interstitial H near the interface of Si3N4 on the polar faces of Al0.25Ga0.75N, 1.2 Å into the Al0.25Ga0.75N from interface 1, the metal face, (0001), of Al0.25Ga0.75N against Si3N4, bonded to 1 N at charge +1, bonded to 2 Al + 1 Ga at charge -1 | HSE06 (remark: one site in one model; a metastable level; the H stays a proton, with its electrons on the stack's own atoms; its depth differs with its charge; this method missed its lab check; includes rebonding) | vertical level above valence band of Al0.25Ga0.75N (charge 0 to -1): 4.28 eV | relaxation energy after the vertical transition (charge 0 to -1): 1.92 eV | vertical level above valence band of Al0.25Ga0.75N (charge -1 to 0): 1.00 eV | relaxation energy after the vertical transition (charge -1 to 0): 1.36 eV | mass-weighted displacement ΔQ between the charge states (0/-1): 9.5 amu^½ Å